We ran DFT-LDA on monoclinic intermetallic CuSn₃ (C2/m) (4 GPa) and found that its mean density of states in a window of roughly ±0.2 eV centred on EF is 0.428 states/eV per atom.

When NiAs-type TiAs (P63/mmc) (+1.6% biaxial strain in the (0001) plane) is calculated with r2SCAN meta-GGA, the mean density of states in a window of roughly ±0.2 eV centred on EF is 0.740 states/eV per atom, the avg. Fermi velocity vF is 3.097 10⁵ m/s, the strain-induced change in total energy is 4.382 meV per atom and the avg. in-plane stress (+ = tension) is 2.530 GPa.

We ran LDA+SOC on Pb2HgSn2Te5 (P4mm) (at 1 GPa) (remark: doubtful) and found that its mean density of states in a window of roughly ±0.2 eV centred on EF is 0.348 states/eV per atom.

We ran WC on AlInMnNi (P4/mmm) and found that its mean density of states in a window of roughly ±0.2 eV centred on EF is 0.590 states/eV per atom, its spin polarisation near the Fermi level is -0.62 % and its largest single-site spin moment (m_max) is 2.740 μ_B.